Calculated properties

gaseous Co(PMe3) (name: (trimethylphosphine)cobalt) was studied in ωB97M-V//ωB97X-D3(BJ) (remark: not checked against measurements; a ground state's spin is unsure; spin-contaminated), where its adiabatic ionization energy equals 5.15 eV.
A Zn atom (bonded to 4 O at 1.91 to 2.06 Å) (the higher in coupling of 2 such) in amorphous indium zinc oxide with an atomic In:Zn ratio of 2:1 (melt-quench model no. 5, without defects) was studied in HSE06 on r2SCAN geometries (remark: such values missed their lab check; a learned potential made the glass), where its quadrupole coupling C_Q of ⁶⁷Zn equals 40.4 MHz.
Within PBEsol ΔSCF on r2SCAN+rVV10 geometries, a Cl atom (in ClF; bonded to F, and to O of the surface) of reacted ClF3 (split into ClF2 (on In and O) and F (on In)) on bare bixbyite In2O3(111) (coverage 0.56 per nm²) (remark: not checked against measurements; other products may be lower; less sure, as electrons probably drifted into a level that the hole pulls down) is found to have a core-level Cl 2p3/2 binding-energy shift (relative to Cl bonded to 3 F in gaseous ClF3) of -3.68 eV.
Within HSE06 on r2SCAN geometries, a Zn atom (bonded to 4 O; 3.84 Å from the defect) at an O vacancy holding one H (charge -1; as H on metal; the missing O was bonded to 3 In and 1 Zn; nearest metals In at 2.0 Å, In at 2.1 Å, Zn at 2.4 Å, Zn at 3.2 Å and Zn at 3.2 Å) in amorphous In-Ga-Zn oxide (In:Ga:Zn = 2:1:3) (remark: such values missed their lab check; a learned potential made the glass; it may ionize in a larger cell; metals trap two of the electrons, and in HSE06 such forms are almost never as stable as charge +1; includes a lasting rearrangement of the glass) is found to have a quadrupole coupling C_Q of ⁶⁷Zn of 22.3 MHz.
Within hybrid DFT (HSE06), Zr on Ce's site in ceria (CeO2) (Fm-3m) is found to have a lowest stable charge of 0.00 e.
Interstitial B in W (Pm-3n) (most stable site, B next to 7 W, B taken from α-rhombohedral B) was studied in PBEsol on rescaled r2SCAN geometries (remark: the same calculation in r2SCAN missed its lab check on heats of solution), where its solution energy (without zero-point energy) equals 1.81 eV.
A Cl atom (bonded to Al, and to Si of the surface; one of 2 alike) of intact adsorbed AlMeCl2 on clean Si-Co-Si trilayer-terminated CoSi2(111) (adsorbed at a surface density of 0.91 × 10¹⁴ per cm²) was studied in PBEsol ΔSCF on r2SCAN+rVV10 geometries (remark: its lab check passed, but had no case like this; at best metastable, as a reacted form is lower), where its core-level Cl 2p3/2 binding energy (from the Fermi level, calibrated to one measured line) equals 199.05 eV.
gaseous GeMeI3 (name: triiodo(methyl)germane) was studied in binary-encounter-Bethe (BEB) theory on G0W0 levels//ωB97X-D3(BJ) (remark: not checked against measurements), where its electron-impact ionization rate coefficient (Maxwellian electrons, kT = 2 eV) equals 1.2e-15 m³/s, its electron-impact ionization rate coefficient (Maxwellian electrons, kT = 3 eV) equals 8.6e-15 m³/s, its electron-impact ionization rate coefficient (Maxwellian electrons, kT = 5 eV) equals 4.8e-14 m³/s and its electron-impact ionization rate coefficient (Maxwellian electrons, kT = 10 eV) equals 2.1e-13 m³/s.